Computed values

NiThO₃ (Pnma) | r²SCAN+U | magnetization M 0.0 μ_B/atom
Al₄Si₃O₁₂ (P-1) | DFT (r2SCAN) | volume 9 Å³/atom